Calculations on tetragonal P42/nmc HfO2 with Sc substituting 6.25% of the cation sites and charge-compensating vacancies on 1.56% of the O sites (epitaxial constraint: polar phase (111), biaxial strain -2%, orientation of lowest energy for this phase, 1 SQS, Hf30Sc2O63) with r2SCAN+rVV10 (remark: the tetragonal cell is distorted, and is tetragonal only on average) yield a mean in-plane stress (positive if tensile) of -0.3 GPa.